Simulation summary

## TiRu2Al [Fm-3m, cubic], lattice parameters set to TiNi2Al values
DFT-PBEsol results
K0: 344 GPa